Computed values

Calculations on La3Ga5O12 in Ia-3d, cubic with r2SCAN yield a minimum Ga–O interatomic distance of 1.86 Å and a minimum La–O interatomic distance of 2.45 Å.

With r2SCAN, we obtain for NaMgAs in P4/nmm, tetragonal a minimum Mg–As interatomic distance of 2.68 Å and a minimum Na–As interatomic distance of 2.96 Å.

Calculations on Sr2SmCu2TaO8 in P4/mmm, tetragonal with r2SCAN yield a minimum Ta–O interatomic distance of 1.95 Å, a minimum Cu–O interatomic distance of 1.96 Å, a minimum Sm–O interatomic distance of 2.46 Å and a minimum Sr–O interatomic distance of 2.78 Å.

With r2SCAN, we obtain for KNa2CuO2 in I4mm, tetragonal a minimum Cu–O interatomic distance of 1.78 Å, a minimum Na–O interatomic distance of 2.26 Å and a minimum K–O interatomic distance of 2.76 Å.

Calculations on Y2GeWO8 in I-4 with r2SCAN yield a minimum Ge–O interatomic distance of 1.78 Å, a minimum W–O interatomic distance of 1.79 Å and a minimum Y–O interatomic distance of 2.32 Å.

Calculations on SrYO(BO3) in Pnma with r2SCAN yield a minimum B–O interatomic distance of 1.38 Å, a minimum Y–O interatomic distance of 2.21 Å and a minimum Sr–O interatomic distance of 2.39 Å.

With r2SCAN, we obtain for IrSbTe in P213, cubic a minimum Ir–Sb interatomic distance of 2.66 Å and a minimum Ir–Te interatomic distance of 2.69 Å.

With r2SCAN+rVV10, we obtain for Ga7Te10 in R32, rhombohedral a distance between nearest gallium atoms of 2.47 Å and a minimum Ga–Te interatomic distance of 2.56 Å.

Calculations on Sr2Zn3O5 in Immm, orthorhombic with r2SCAN yield a minimum Zn–O interatomic distance of 1.94 Å and a minimum Sr–O interatomic distance of 2.58 Å.

Calculations on La2YO3 in P-3m1 with r2SCAN yield a minimum Y–O interatomic distance of 2.34 Å and a minimum La–O interatomic distance of 2.54 Å.

With r2SCAN, we obtain for RbIn(SeO3)2 in Pnma a minimum Se–O interatomic distance of 1.70 Å, a minimum In–O interatomic distance of 2.15 Å and a minimum Rb–O interatomic distance of 2.99 Å.

Calculations on Ba3Cu2O5 in Immm, orthorhombic with r2SCAN yield a minimum Cu–O interatomic distance of 1.93 Å and a minimum Ba–O interatomic distance of 2.67 Å.

With r2SCAN, we obtain for EuCuTeF in P4/nmm, tetragonal a minimum Eu–F interatomic distance of 2.51 Å and a minimum Cu–Te interatomic distance of 2.65 Å.

Calculations on MgNiF4 in I41md with r2SCAN+U yield a minimum Mg–F interatomic distance of 1.98 Å and a minimum Ni–F interatomic distance of 2.00 Å.

Calculations on Ba4Se3S in R-3m with r2SCAN+rVV10 yield a minimum Ba–S interatomic distance of 3.22 Å and a minimum Ba–Se interatomic distance of 3.29 Å.

Calculations on Pt2GaCrO8 in Cmmm, orthorhombic with r2SCAN yield a minimum Cr–O interatomic distance of 1.91 Å, a minimum Ga–O interatomic distance of 1.95 Å and a minimum Pt–O interatomic distance of 1.97 Å.

With r2SCAN, we obtain for Zn2TiO4 in Imma a minimum Ti–O interatomic distance of 1.94 Å and a minimum Zn–O interatomic distance of 1.96 Å.

Calculations on beta-PbO2 with r2SCAN yield a minimum Pb–O interatomic distance of 2.17 Å.

With r2SCAN+U, we obtain for CrTiSbO6 in P42nm a minimum Ti–O interatomic distance of 1.93 Å, a minimum Sb–O interatomic distance of 1.98 Å and a minimum Cr–O interatomic distance of 1.99 Å.

With r2SCAN, we obtain for monoclinic DyNbO4 a minimum Nb–O interatomic distance of 1.85 Å and a minimum Dy–O interatomic distance of 2.31 Å.

With r2SCAN, we obtain for NaVO2F2 in P21 a minimum V–O interatomic distance of 1.58 Å, a minimum V–F interatomic distance of 1.85 Å and a minimum Na–F interatomic distance of 2.26 Å.

Calculations on Na4FeO3 in Cc, monoclinic with r2SCAN+U yield a minimum Fe–O interatomic distance of 1.88 Å and a minimum Na–O interatomic distance of 2.20 Å.

Calculations on Ge-I with r2SCAN yield a distance between nearest germanium atoms of 2.46 Å.

Calculations on Ba2Cu2RhF12 in P-1, triclinic with r2SCAN yield a minimum Cu–F interatomic distance of 1.85 Å, a minimum Rh–F interatomic distance of 1.93 Å and a minimum Ba–F interatomic distance of 2.69 Å.